First-principles data

Calculations on the AcNi$_2$As$_2$(114) surface [I4/mmm, no. 139] (without spin polarization) with r2SCAN (remark: perhaps lowered by a distortion) yield an E$_{surf}$ of 0.9 J/m^2.
With r2SCAN, we obtain for the Y$_2$ZrN$_3$(10$\bar{1}$2) surface [P$\bar{3}$m1, no. 164] an E$_{surf}$ of 1.3 J/m^2.
With r²SCAN+D4, we obtain for the As$_2$Se$_2$S(201) surface [C2/m, no. 12] an E$_{surf}$ of 0.2 J/m^2.
Calculations on the PtGaSi(102) surface [P4/nmm, no. 129] with r2SCAN yield an E$_{surf}$ of 1.2 J/m^2.